{"formula": "a-Ti₀.₅₁Al₀.₂₆Nb₀.₁₈Zr₀.₀₅O₁.₉₆", "xc": "r2SCAN", "remark": "a learned potential made the glass", "static dielectric constant": 19.666}